First-principles data

Formula, Space group, Case, Functional, Remark, Result
Ba2HgMoO6, I4/m, -, HSE06, doubtful: two programs disagree under PBEsol, calculated lowest direct bandgap 3.327 eV
Hf2N2O, C2/m, (001)-plane biaxial strain: +1%, r2SCAN, -, volume per atom 11.9 Å³ per atom
MgZn3S2Se2, Pmm2, -, PBEsol, -, volume per atom 21.6 Å³ per atom
CsKGe2P2, P3m1, -, SCAN0, -, calculated band gap 1.78 eV
double perovskite Cs2NaScCl6, Fm-3m, -, PBEsol+U+D3(BJ), -, Poisson's ratio (Voigt–Reuss–Hill average) 0.258; polycrystalline longitudinal sound velocity 3.739 km/s; transverse elastic wave velocity in the polycrystal 2.136 km/s; θD from elastic constants 236.0 K
Nb3Mo2Ru, Cmmm, -, PBEsol, -, D(E) averaged from about 0.4 eV below to about 0.4 eV above EF 0.582 states/eV per atom
CsNa2As, R3m, -, AM05, -, formation energy per atom -0.39 eV/atom
In2AlAs3, Imm2, -, AM05, -, hole effective mass (harmonic mean over directions) 0.077 mₑ
NaLiBeGeSe4, I-4, -, HSE06, -, volume per atom 23.1 Å³ per atom
TeSeO4, P-1, -, rev-vdW-DF2, doubtful, average electron effective mass 1.66 mₑ
Be2HgZnTeSe3, Cm, (001)-plane biaxial strain: -0.8%, r2SCAN, -, length of lattice vector a 27.41 Å; cell length b 3.946 Å; unit-cell parameter c 6.911 Å; crystal density 5.937 g/cm3; average nearest-neighbor distance 2.378 Å; minimum distance from Be to its nearest neighbors 2.234 Å
C3H6Te, P21/c, -, DD-r²SCANH, -, calculated lowest direct bandgap 2.548 eV